Simulation summary

Cd3ZnTe4 [I-42m], H interstitial defect by DD-RSH-CAM => ε(+1/−1) − E_v 1.35 eV, E_c − ε(+1/−1) 0.77 eV
β-gallium oxide [C2/m], substitutional S impurity at the O site complexed with the Ga vacancy by r2SCAN (remark: S_O–v_Ga(+5) may not be converged; S_O–v_Ga can rearrange into a lower defect; S_O(+4) may not be converged; the host may rearrange around S_O(+4); v_Ga(+1) can rearrange into a lower defect; the host may rearrange around v_Ga(+1); v_Ga can rearrange into a lower defect) => E_bind (positive if bound) for (S_O–V_Ga)^••••• from S_O^•••• + V_Ga^• 7.10 eV
zinc bromide [I4_1/acd], H interstitial defect by HSE06 => ε(+1/−1) − E_v 2.65 eV, E_c − ε(+1/−1) 1.87 eV
(0001)-oriented Mg2B surface [R3m], top layer Mg, then Mg and 2 B by r2SCAN => direction-averaged surface stress (tensile positive) 1.4 N/m
Be2Ge2As3P [C2], substitutional Ni impurity at the Ge site by r2SCAN with HSE06 band edges => unpaired-electron count n_unp at a net charge of 0 0.00, unpaired-electron count n_unp at a net charge of -1 3, unpaired-electron count n_unp at a net charge of -2 2
Ba2Mn2OSe2F2 [I4/mmm], (103) surface, ending in half a plane of MnO over Se by r2SCAN => occupied surface-state level above the bulk VBM 0.20 eV, direction-averaged surface stress (tensile positive) 1.0 N/m
alpha-germanium selenide [Pnma], H interstitial defect, in the growth limit that most favours this defect by r2SCAN+rVV10 with HSE06 band edges => E_f(q = +1, E_F = E_VBM) 0.70 eV, E_f(q = -1, E_F = E_VBM) 2.44 eV
HfTi7N8 [Fm-3m], neutral Ti vacancy, 24d site (0, 0.25, 0.25), Ti-rich conditions by r2SCAN => unrelaxed formation energy E_f 3.66 eV, Δμ_tot 0.0 μB
CaCrSi4O10 [P4/ncc] by r2SCAN+U => E_above_hull 24 meV atom⁻¹, ρ_calc 2.93 g/cc
Li8PbO6 [R-3], Cr on Li's site, site 18f at 0.02 0.37 0.88 by r2SCAN with HSE06 band edges (remark: further charges may be stable) => photoluminescence linewidth at 300 K for recombination of a valence-band hole with the defect in charge state +2 0.68 eV
Mg3WN4 [Pmn21], Mg vacancy, site 2a at 0 0.16 0, in the growth that favours it most by r2SCAN with HSE06 band edges => E_f(q = +3, E_F = E_VBM) 5.07 eV, E_f(q = -1, E_F = E_VBM) 6.94 eV, E_f(q = -2, E_F = E_VBM) 8.56 eV
Ca2Ge3O8 [C2/m], O self-interstitial by r2SCAN with HSE06 band edges => ZPL energy for hole capture by the -2 charge state 3.20 eV, Franck-Condon shift d_FC for capture of a hole by a center of charge -2 1.40 eV, mean phonon energy of the q → q + 1 hole-capture transition with q = -2 45 meV, lower bound on the electron–phonon coupling strength (Huang–Rhys S) for hole capture at defect charge -2 31.2, classical activation energy for non-radiative capture of a hole by the defect with charge -2 0.58 eV, vertical emission energy for radiative hole capture by the -2 state 1.80 eV
RhSbP [P21/c], O on P's site by r2SCAN with HSE06 band edges => unpaired-electron count n_unp at a net charge of +1 0.00, unpaired-electron count n_unp at a net charge of 0 1, unpaired-electron count n_unp at a net charge of -1 0.00
(01-11)-oriented Co2Al2Si surface [P-3m1], top layer Al, then Co by r2SCAN => outward displacement of the outermost Al atoms relative to the slab centre -0.11 Å
(101)-oriented Sr2Pt2Cd surface [Immm], top layer a half-occupied layer of Cd, then Sr by r2SCAN => vacuum work function 2.73 eV
(0001)-oriented Ca6GaN5 surface [P6_3/mcm], top layer a half-occupied layer of Ca, then GaN3, from the bulk band edges by r2SCAN (remark: The ionisation energy lies outside the usual range, so it may be wrong) => VBM depth below vacuum 1.69 eV